First-principles data

CeFeNiSi in Cmcm, (001) surface, 4.0 Å film | GGA-PBE | net magnetic moment μ: 0.05 Bohr magnetons per atom
zinc tin trioxide (ZnSnO3) in C2/m, (001) face, 7.6 Å thick | r²SCAN | E_vac − E_CBM: 5.91 eV